Computed values

* polar orthorhombic hafnium dioxide in Pca21, O interstitial paired with an O interstitial, charge +1, spin 1/2, about C1 symmetry, nucleus: O with 3 Hf at 2.06 to 2.18 Å, 3.36 Å from the atom with the most spin: DFT-HSE06 (remark: this charge is never the stable one; the electron may be partly the host's own) ¹⁷O isotropic hyperfine coupling constant -3.80 MHz, ¹⁷O anisotropic HFCC A_aniso (A∥ = A_iso + 2A_aniso) -3.43 MHz, e²qQ/h for ¹⁷O 1.69 MHz, quadrupole asymmetry parameter 0.89, ∫(ρ↑ − ρ↓) dV over the atom's Voronoi cell 0.019 electrons, s-orbital spin population in the atom's PAW sphere 0.001 electrons